DFT results

InGa3Al3Sb7 (Imm2), neutral Al-on-Ga antisite (site 3 of 3), 28-atom cell, from the pure elements
functional: PET-OMAD-S (machine-learned potential)
energy of formation: 0.0 eV

VMo (#129), (110) facet, 10.8 Å thick layer
functional: MACE-MPA-0 (machine-learned potential)
surface energy per unit area: 2.7 J/m²

Tl2CO3 (thallium carbonate) (#12), V_Tl^0 (4-fold site), 36-atom cell, μ_i = μ_i(pure element)
functional: r²SCAN
energy of formation: 2.5 eV

WMnPd14 (P4/mmm), neutral W-on-Pd antisite (site 3 of 5), 32-atom cell, from the pure elements
functional: SevenNet-0 (machine-learned potential)
energy of formation: -0.4 eV

Y8Si5As (#82), V_Y^0 (site 1 of 2), supercell size: 28 atoms
functional: PBEsol
DOS near E_F (about ±0.4 eV): 0.454 states/eV per atom

Sc6As2Se3S (#5)
functional: r²SCAN
ΔE_f: -1.8 eV/atom

BSe (boron monoselenide) (#160), atomically thin sheet, 2L
functional: HSE06+D3
mean nearest-neighbor separation: 1.894 Å
geometric thickness (center to center of the outermost atoms): 10.90 Å
average interlayer distance d: 7.339 Å

AgCdInSe3 (#8), (010) facet, 6.4 Å thick layer
functional: HSE12s
ionization energy: 6.1 eV

scheelite-type potassium perruthenate, (001) facet, 12.6 Å thick layer
functional: PBEsol
DOS near E_F (about ±0.2 eV): 0.749 states/eV per atom
spin polarisation of the electronic states near the Fermi level: 83.78 %
highest spin magnetic moment among all atomic sites: 0.421 μ_B

In6P5As (#25), V_P^0 (site 1 of 3), supercell size: 24 atoms
functional: PBEsol
remark: doubtful
cell spin magnetic moment: 0.200 μ_B
highest spin magnetic moment among all atomic sites: 0.019 μ_B

cubic spinel zinc germanate
functional: vdW-DF-C09
ΔE_f: -1.7 eV/atom

Sn3S4Se2 (R3), sheet, 1 layer
functional: MS-PBEl
remark: doubtful
CBM depth below vacuum: 4.8 eV